Computed values

DD-PBE0 on HSE06 geometries gives a nearest-neighbor Al_{Y}–Al_{Y} pair in bixbyite O3Y2 (charge +1, spin 1/2, on the Y site with 6 O at a mean 2.28 Å and the Y site with 6 O at a mean 2.28 Å, about C1 symmetry, nucleus: Y with 6 O at 2.24 to 2.34 Å, 3.83 Å from the atom with the most spin) (remark: a lower, rearranged state exists; the isotropic part lacks core polarization) a ⁸⁹Y isotropic hyperfine coupling constant of 0.98 MHz and an axial component b of the ⁸⁹Y hyperfine tensor (where A∥ = a + 2b) of 0.03 MHz. HSE06 hybrid DFT predicts that Y on Al's site next to Zn on Al's site in alpha-Al2O3 (space group R-3c) (charge +2, spin 3/2, about C1 symmetry, nucleus: Y with 8 O at 2.07 to 3.02 Å, part of the defect, 3.04 Å from the atom with the most spin) (remark: the ground state is unsure; the isotropic part lacks core polarization) has a ⁸⁹Y isotropic hyperfine coupling constant of -4.98 MHz and an axial component b of the ⁸⁹Y hyperfine tensor (where A∥ = a + 2b) of -0.97 MHz. DD-PBE0 on HSE06 geometries predicts that Y on Hf's site next to Y on Hf's site in HfO2 (space group Pca21) (charge -1, spin 1/2, about C1 symmetry, nucleus: Y with 8 O at 2.15 to 3.02 Å, part of the defect, 2.38 Å from the atom with the most spin) (remark: this charge is never the stable one; the electron may be partly the host's own; the isotropic part lacks core polarization) has a ⁸⁹Y isotropic hyperfine coupling constant of 1.19 MHz and an axial component b of the ⁸⁹Y hyperfine tensor (where A∥ = a + 2b) of -0.55 MHz. HSE06 hybrid DFT predicts that Y on Zr's site next to Y on Zr's site in monoclinic ZrO2 (space group P21/c) (charge -1, spin 1/2, about C1 symmetry, nucleus: Y with 7 O at 2.18 to 2.34 Å, part of the defect, 2.34 Å from the atom with the most spin) (remark: this charge is never the stable one; the isotropic part lacks core polarization) has a ⁸⁹Y isotropic hyperfine coupling constant of 4.34 MHz and an axial component b of the ⁸⁹Y hyperfine tensor (where A∥ = a + 2b) of 0.14 MHz. DD-PBE0 on HSE06 geometries predicts that Y on La's site next to Y on La's site in hexagonal La2O3 (space group P-3m1) (charge -1, spin 1/2, about C1 symmetry, nucleus: Y with 7 O at 2.22 to 2.95 Å, part of the defect, 5.26 Å from the atom with the most spin) (remark: the defect's images may have set the spin's place; the isotropic part lacks core polarization) has a ⁸⁹Y isotropic hyperfine coupling constant of 1.85 MHz and an axial component b of the ⁸⁹Y hyperfine tensor (where A∥ = a + 2b) of -0.60 MHz. r²SCAN on HSE06 geometries predicts that a nearest-neighbor Y_{Hf}–H_{i} pair in hafnon (HfO4Si) (charge -1, spin 1/2, about C1 symmetry, nucleus: Y with 8 O at 2.22 to 2.41 Å and 1 H at 2.71 Å, part of the defect, 2.71 Å from the atom with the most spin) (remark: this charge is never the stable one; the isotropic part lacks core polarization) has a ⁸⁹Y isotropic hyperfine coupling constant of 2.72 MHz and an axial component b of the ⁸⁹Y hyperfine tensor (where A∥ = a + 2b) of 0.07 MHz. PBEsol on HSE06 geometries gives a nearest-neighbor B_{Al}–Y_{Al} pair in wurtzite AlN (space group #186) (charge -1, spin 1/2, about Cs symmetry, nucleus: Y with 5 N at 2.16 to 2.62 Å, part of the defect, 3.17 Å from the atom with the most spin) (remark: the isotropic part lacks core polarization) a ⁸⁹Y isotropic hyperfine coupling constant of -20.2 MHz and an axial component b of the ⁸⁹Y hyperfine tensor (where A∥ = a + 2b) of -0.70 MHz.